Formula	Space group	Functional	Result
In<sub>10</sub>NiS<sub>10</sub>	Pbam	r2SCAN	nickel electric field gradient (V<sub>zz</sub>) 1.86 ×10²¹ V/m²; η<sub>Q</sub>(Ni) 0.67; absolute value of the nuclear quadrupole coupling constant of nickel 7.27 MHz; highest-frequency Ni NQR line 3.90 MHz
Sc7C2Bi3	Cmmm	r2SCAN	carbon electric field gradient (V<sub>zz</sub>) 0.43 ×10²¹ V/m²; η<sub>Q</sub>(C) 0.69